DFT results

Heusler TaRu2Al in Fm-3m
functional: DFT-LDA
volume per atom: 14.0 Å^3/atom

Zn2PBr in I-42d
functional: r²SCAN
volume per atom: 23.4 Å^3/atom